Computed values

Within PET-MAD-S 1.6 (machine-learned potential), Ti₂CuAl (No. 47) (at 16 GPa) is found to have an average volume per atom of 13.4 Å³/atom.
Ba4BiTe2I (I4/mmm) was studied in DFT (PBEsol), where its direction-averaged hole mass m_h (harmonic mean) equals 0.270 m_0, its Voigt–Reuss–Hill shear modulus equals 15.66 GPa, its Young's modulus (Voigt–Reuss–Hill average) equals 39.55 GPa, its elastic stiffness coefficient c11 equals 72.86 GPa and its elastic stiffness coefficient c12 equals 6.83 GPa.